Simulation summary

According to ωB97X-D3(BJ), gaseous WMe4 (name: tetramethyltungsten) has a W-C distance (center to ligand) of 2.102 Å, a smallest C-W-C angle of 109 degrees and a largest C-W-C angle of 110 degrees. According to ωB97X-D3(BJ), gaseous WMe3 (name: trimethyltungsten) has a W-C distance (center to ligand) of 2.107 Å, a smallest C-W-C angle of 116 degrees and a largest C-W-C angle of 117 degrees. At the ωB97X-D3(BJ) level, gaseous W(CF3)F5 (name: pentafluoro(trifluoromethyl)tungsten) shows a W-C distance of 2.210 Å, a W-F distance (center to ligand) of 1.840 Å, a smallest C-W-F angle of 75 degrees, a largest C-W-F angle of 132 degrees, a smallest F-W-F angle of 80 degrees and a largest F-W-F angle of 141 degrees. At the ωB97X-D3(BJ) level, gaseous W(CF3)Cl5 (name: pentachloro(trifluoromethyl)tungsten) shows a W-C distance of 2.235 Å, a shortest W-Cl distance (center to ligand) of 2.241 Å, a longest W-Cl distance (center to ligand) of 2.326 Å, a smallest C-W-Cl angle of 75 degrees, a largest C-W-Cl angle of 155 degrees and a smallest Cl-W-Cl angle of 80 degrees. According to ωB97X-D3(BJ), the product complex of the gas-phase protolysis WH2Cp2 + N2H4 → WH2(NH2NH)Cp + CpH (total electron spin 0) has a W-C distance (bond that the reaction breaks) of 2.23 Å, a W-C Mayer bond order (bond that the reaction breaks) of 1.63, a H-N distance (bond that the reaction breaks) of 2.57 Å, a H-N Mayer bond order (bond that the reaction breaks) of 0.00, a W-N distance (bond that the reaction forms) of 2.12 Å and a W-N Mayer bond order (bond that the reaction forms) of 1.42. According to ωB97X-D3(BJ), gaseous WEtCl5 (name: pentachloro(ethyl)tungsten) has a W-C distance (center to ligand) of 2.127 Å, a shortest W-Cl distance (center to ligand) of 2.270 Å, a longest W-Cl distance (center to ligand) of 2.344 Å, a smallest C-W-Cl angle of 77 degrees, a largest C-W-Cl angle of 156 degrees and a smallest Cl-W-Cl angle of 80 degrees. According to ωB97X-D3(BJ), an intermediate of the gas-phase silylation WH2Cp2 + SiH4 → WH2(SiH3)Cp + CpH (singlet, whose only reacting bonds are the old W-C and the new W-Si) has a W-C distance (bond that the reaction breaks) of 2.31 Å, a W-C Mayer bond order (bond that the reaction breaks) of 2.14, a H-Si distance (bond that the reaction breaks) of 2.43 Å, a H-Si Mayer bond order (bond that the reaction breaks) of 0.07, a W-Si distance (bond that the reaction forms) of 2.48 Å and a W-Si Mayer bond order (bond that the reaction forms) of 0.92. At the ωB97X-D3(BJ) level, the gas-phase ligand exchange WOCl4 + Zn(C2H5)2 → WO(C2H5)Cl3 + Zn(C2H5)Cl shows a W-C distance (new bond in the first product) of 2.14 Å, a W-C Mayer bond order (new bond in the first product) of 0.97, a Hirshfeld charge on the W in the first product of 0.69 e, a Zn-Cl distance (new bond in the second product) of 2.11 Å, a Zn-Cl Mayer bond order (new bond in the second product) of 1.02 and a Hirshfeld charge on the Zn in the second product of 0.50 e. At the ωB97X-D3(BJ) level, gaseous W(CO)2(NH3)⁻ (doublet, anion of: amminedicarbonyltungsten) shows a W-C distance (center to ligand) of 1.875 Å, a W-N distance of 2.237 Å, a C-W-C angle of 84 degrees and a C-W-N angle of 94 degrees. According to ωB97X-D3(BJ), gaseous W(CO)2(PH3)⁺ (doublet, cation of: dicarbonyl(phosphine)tungsten) (remark: a ground state's spin is unsure) has a W-C distance (center to ligand) of 1.944 Å, a W-P distance of 2.383 Å, a C-W-C angle of 80 degrees, a smallest C-W-P angle of 87 degrees and a largest C-W-P angle of 91 degrees. According to ωB97X-D3(BJ), the gas-phase ligand exchange WH2Cp2 + Zn(C2H5)2 → WH(C2H5)Cp2 + ZnH(C2H5) has a W-C distance (new bond in the first product) of 2.24 Å, a W-C Mayer bond order (new bond in the first product) of 0.96, a Hirshfeld charge on the W in the first product of 0.26 e, a Zn-H distance (new bond in the second product) of 1.54 Å, a Zn-H Mayer bond order (new bond in the second product) of 0.94 and a Hirshfeld charge on the Zn in the second product of 0.41 e.